Computed values

GaBa4O (100) [Pmn2_1], 10.6 Å film by r2SCAN -> nearest-neighbor distance averaged over all atoms 2.708 Å, extent of the slab's atomic coordinates along the surface normal 9.119 Å, shortest interatomic distance 2.393 Å
Pb2FeTaO6 [I4/m], (100) surface, 5.6 Å film by HSE06 (remark: not the ground state) -> nearest-neighbor distance averaged over all atoms 1.954 Å, extent of the slab's atomic coordinates along the surface normal 4.322 Å, shortest interatomic distance 1.835 Å
Ag5Pt, (10-10)-cut slab, about 13 Å thick ({11-20} on the underlying hexagonal axes), with Cu for the outermost Ag by PBEsol -> nearest-neighbor distance averaged over all atoms 2.610 Å, thickness excluding van der Waals radii 10.64 Å, nearest-neighbour distance from a substitution site to the rest of the slab 2.494 Å
MnBaN3, (100)-cut slab, about 8 Å thick (on the ordered crystal's own axes), with Tc for the outermost Mn by PBEsol -> nearest-neighbor distance averaged over all atoms 1.754 Å, thickness excluding van der Waals radii 7.119 Å, nearest-neighbour distance from a substitution site to the rest of the slab 1.784 Å
Ga2Au5Ge2 (100) [C2/m], 10.7 Å film by r2SCAN -> nearest-neighbor distance averaged over all atoms 2.551 Å, extent of the slab's atomic coordinates along the surface normal 8.771 Å, shortest interatomic distance 2.510 Å
CuAuSrSi2 (100) [I-4m2], 8.5 Å film by r2SCAN -> nearest-neighbor distance averaged over all atoms 2.579 Å, extent of the slab's atomic coordinates along the surface normal 6.636 Å, shortest interatomic distance 2.395 Å
Zr2Se3Te [Cc], sheet, 2 layers by HSE06+D3 -> nearest-neighbor distance averaged over all atoms 2.710 Å, thickness excluding van der Waals radii 10.06 Å, average spacing between neighboring layers 6.678 Å
PdCoSi (100) [P4/nmm], 3.5 Å film by r2SCAN -> nearest-neighbor distance averaged over all atoms 2.346 Å, extent of the slab's atomic coordinates along the surface normal 1.853 Å, shortest interatomic distance 2.325 Å
NiPt2Y3, (110)-cut slab, about 12 Å thick ({110} on the underlying cubic axes), with Co for the outermost Pt by PBEsol -> nearest-neighbor distance averaged over all atoms 2.786 Å, thickness excluding van der Waals radii 9.662 Å, nearest-neighbour distance from a substitution site to the rest of the slab 2.645 Å
ZnPdZrMg (110) [F-43m], 9.2 Å film by r2SCAN -> nearest-neighbor distance averaged over all atoms 2.715 Å, extent of the slab's atomic coordinates along the surface normal 7.032 Å, shortest interatomic distance 2.653 Å
PtNi8 [I4/mmm], (101) surface, 12.8 Å film by r2SCAN -> nearest-neighbor distance averaged over all atoms 2.406 Å, extent of the slab's atomic coordinates along the surface normal 11.43 Å, shortest interatomic distance 2.342 Å
In3Se4 [C2/m], (110) surface, 11.4 Å film by r2SCAN -> nearest-neighbor distance averaged over all atoms 2.667 Å, extent of the slab's atomic coordinates along the surface normal 10.52 Å, shortest interatomic distance 2.605 Å
Ga2In2P3As, (11-20)-cut slab, about 10 Å thick (on the ordered crystal's own axes), with Sb for the outermost As by PBEsol -> nearest-neighbor distance averaged over all atoms 2.430 Å, thickness excluding van der Waals radii 9.504 Å, nearest-neighbour distance from a substitution site to the rest of the slab 2.611 Å
Ca2FeReO6 [P21/c], (010) surface, 5.5 Å film by PBEsol -> nearest-neighbor distance averaged over all atoms 1.897 Å, extent of the slab's atomic coordinates along the surface normal 5.752 Å, shortest interatomic distance 1.718 Å
CrMo (110) [Pm-3m], 6.3 Å film by r2SCAN -> nearest-neighbor distance averaged over all atoms 2.538 Å, extent of the slab's atomic coordinates along the surface normal 4.196 Å, shortest interatomic distance 2.496 Å
AgNiPt4 (110) [P4/mmm], 3.9 Å film by PBEsol -> nearest-neighbor distance averaged over all atoms 2.603 Å, extent of the slab's atomic coordinates along the surface normal 2.064 Å, shortest interatomic distance 2.497 Å